Crystal  Space group  Case  Method  Remark  Result
cubic AlSnV₆  #200  neutral Vac_{Al} center, 32 atoms/cell  GGA-PBEsol  -  density of states within about 0.4 eV of the Fermi level 1.343 states/eV per atom
tetragonal BLaPtRh₂  #123  neutral V_{B} center, 30 atoms/cell  r²SCAN+SOC  -  density of states within about 0.4 eV of the Fermi level 0.515 states/eV per atom
WRh3  P63/mmc  Zn substituting for Rh, 1 in 18  BLYP  -  density of states within about 0.4 eV of the Fermi level 0.702 states/eV per atom
orthorhombic Mg₄O₂S₃SeTe₂Zn₄  #25  -  DFT-LDA  -  density of states within about 0.4 eV of the Fermi level 0.083 states/eV per atom
trigonal Al₃Cu₈Ru  #156  neutral Al_{Cu} center (site 2 of 8), 36 atoms/cell  HSE  -  density of states within about 0.4 eV of the Fermi level 0.307 states/eV per atom
α-tin monoxide  #129  Pb_{Sn} center, 1 of 16 replaced  r²SCAN+rVV10+SOC  -  density of states within about 0.4 eV of the Fermi level 0.039 states/eV per atom
hexagonal C₃SiW₄  #194  In_{Si} center, dopant: In, 25%  MS-B86bl  -  density of states within about 0.4 eV of the Fermi level 0.480 states/eV per atom
tetragonal Sb₄Zr₃  #139  Sc_{Zr} center (14-fold site), 1 of 15 replaced  GGA-PBEsol  -  density of states within about 0.4 eV of the Fermi level 0.528 states/eV per atom
AgSn2TeSe3  R-3m  -  r²SCAN  -  density of states within about 0.4 eV of the Fermi level 0.408 states/eV per atom
triclinic Ag₃CuGe₂S₆  #1  -  BEEF-vdW  -  density of states within about 0.4 eV of the Fermi level 0.119 states/eV per atom
hexagonal Ga₃RhTi₂  #194  -  HISS  -  density of states within about 0.4 eV of the Fermi level 0.401 states/eV per atom
hexagonal CoIr₂Sc₃Sn₃  #189  neutral V_{Sc} center, 27 atoms/cell  r²SCAN+rVV10  -  density of states within about 0.4 eV of the Fermi level 0.541 states/eV per atom; spin polarisation near the Fermi level -11.50 %; net spin moment of the cell 2.78 μB; largest spin moment on one atom 1.101 μB
SrMg6In6  C2/m  neutral In-on-Mg antisite (site 2 of 2), 26-atom cell  HSE  -  density of states within about 0.4 eV of the Fermi level 0.326 states/eV per atom
monoclinic Al₂Ca₃Pt₇  #12  -  DFT-LDA  -  density of states within about 0.4 eV of the Fermi level 0.428 states/eV per atom
tetragonal Ge₄MgPd₃Sr₂  #115  -  HSE  -  density of states within about 0.4 eV of the Fermi level 0.392 states/eV per atom
rhombohedral Ca₃Ni₈Pt  #166  Ba_{Ca} center (20-fold site), 1 of 9 replaced  GGA-PBEsol  doubtful: it relaxed to a cell whose proportions differ from the given one's by over 8%  density of states within about 0.4 eV of the Fermi level 1.091 states/eV per atom; spin polarisation near the Fermi level -25.63 %; net spin moment of the cell 6.923 μB; largest spin moment on one atom 0.371 μB
tetragonal Al₃MoTi₄  #123  neutral Al_{Mo} center, 32 atoms/cell  SOGGA  -  density of states within about 0.4 eV of the Fermi level 0.869 states/eV per atom
Cu2VS4  -  As substituting for S in a sheet, 1 in 16  vdW-DF-cx  -  density of states within about 0.4 eV of the Fermi level 0.373 states/eV per atom
tetragonal O₄V₂Zn  #141  Cd_{Zn} center, 1 of 4 replaced  GGA-PBEsol  not the ground state  density of states within about 0.4 eV of the Fermi level 0.613 states/eV per atom; spin polarisation near the Fermi level 75.53 %; net spin moment of the cell 15.61 μB; largest spin moment on one atom 1.574 μB
hexagonal FeHf₆Sn₂  #189  -  DFT-LDA  -  density of states within about 0.4 eV of the Fermi level 0.908 states/eV per atom
rhombohedral Mg₄Zn₃  #148  neutral Bᵢ center, 28 atoms/cell  HSE  -  density of states within about 0.4 eV of the Fermi level 0.274 states/eV per atom
monoclinic S₇SeTaW₃  #8  -  r²SCAN+D3(BJ)  -  density of states within about 0.4 eV of the Fermi level 0.247 states/eV per atom
Ti2TaAl9  C2/m  -  r²SCAN  -  density of states within about 0.4 eV of the Fermi level 0.327 states/eV per atom
rhombohedral Al₄FePd₂  #166  -  LAK  -  density of states within about 0.4 eV of the Fermi level 0.396 states/eV per atom
orthorhombic AlIr₂Mg₂  #71  neutral V_{Ir} center, 30 atoms/cell  r²SCAN  -  density of states within about 0.4 eV of the Fermi level 0.365 states/eV per atom
orthorhombic CoCu₄Ni₃  #35  -  r²SCAN+rVV10  -  density of states within about 0.4 eV of the Fermi level 0.848 states/eV per atom; spin polarisation near the Fermi level -56.79 %; largest spin moment on one atom 1.955 μB
tetragonal BaGa₄Pd₃  #123  -  GGA-PBEsol  -  density of states within about 0.4 eV of the Fermi level 0.463 states/eV per atom
W3Ti5Si8  Pmm2  -  HISS+SOC  -  density of states within about 0.4 eV of the Fermi level 0.351 states/eV per atom
Hf2CuAs4  P-4m2  -  HSE  -  density of states within about 0.4 eV of the Fermi level 0.168 states/eV per atom
trigonal Hf₂N₄NbV  #156  -  optB88-vdW  -  density of states within about 0.4 eV of the Fermi level 0.374 states/eV per atom
cubic UV₂  #227  Lu_{U} center, 1 of 8 replaced  PBEsol+SOC  -  density of states within about 0.4 eV of the Fermi level 1.806 states/eV per atom
hexagonal As₃CV₅  #193  Mo_{V} center (8-fold site), 1 of 20 replaced  r²SCAN  -  density of states within about 0.4 eV of the Fermi level 0.809 states/eV per atom